Simulation summary

HSE06 run on tetragonal MoCs2OBr5 [No. 107], -1.5% isotropic strain within the (001) plane finished: perpendicular strain ε⊥ along the (001) normal = 1.328 %
r²SCAN run on orthorhombic Si4C3Ge [No. 25], +1% isotropic strain within the (001) plane finished: perpendicular strain ε⊥ along the (001) normal = -0.689 %